{"formula": "Zr3N2", "sg": "R-3c", "case": "+1.2% shear strain between [0001] and [1-100]", "xc": "PET-OMat-S (machine-learned potential)", "energy relative to the unstrained cell [meV/atom]": 0.636, "shear stress [GPa]": 1.133}
{"formula": "Re2S3Se", "sg": "P-6m2, #187", "xc": "PBE+D3(BJ)", "density [g/cm³]": 8.731, "mean distance to the nearest neighbour [Å]": 2.417, "lattice constant a [Å]": 3.139, "lattice constant c [Å]": 24.40, "mean distance from the Re site to its 6 nearest neighbours [Å]": 2.436}
{"formula": "Ga2AlSb3", "sg": "Cm", "xc": "HSE06@PBE", "theoretical band gap [eV]": 0.86}
{"formula": "NbAsO5", "sg": "P4/nmm", "xc": "HSE06@PBE", "theoretical band gap [eV]": 5.38}
{"formula": "SnCdSe2", "sg": "P4/mmm, #123", "case": "+2.4% uniaxial strain along [001]", "xc": "r2SCAN meta-GGA", "mean transverse strain [%]": -0.402}
{"formula": "TiMo3S5Te3", "sg": "P3m1", "xc": "DFT (PBE)", "theoretical band gap [eV]": 0.00}
{"formula": "W4S5Se3", "sg": "P3m1, #156", "xc": "PBE+D3(BJ)", "lattice constant a [Å]": 3.200, "lattice constant c [Å]": 24.76, "density [g/cm³]": 8.565, "mean distance to the nearest neighbour [Å]": 2.441}
{"formula": "MnFe", "sg": "P4/mmm, #123", "case": "-4.5% biaxial strain in the (100) plane", "xc": "DFT (PBE)", "remark": "doubtful", "volume [Å³ per atom]": 9.9}
{"formula": "NiPtF6", "sg": "R-3, #148", "case": "+0.75% biaxial strain in the (0001) plane", "xc": "LDA+U", "largest spin moment on one atom [μB]": 1.712}
{"formula": "CsCaH3 (cesium calcium hydride)", "sg": "Pm-3m, #221", "case": "+2% biaxial strain in the (111) plane", "xc": "DFT (PBEsol)", "static dielectric constant": 9.8}
{"formula": "K2PtH4", "sg": "I4/mmm, #139", "case": "-2.4% uniaxial strain along [100]", "xc": "HSE06@PBE", "theoretical smallest direct gap [eV]": 3.850}
{"formula": "Sn3Ge", "sg": "P3m1, #156", "xc": "PET-OMat-S (machine-learned potential)", "volume [Å³ per atom]": 33.4}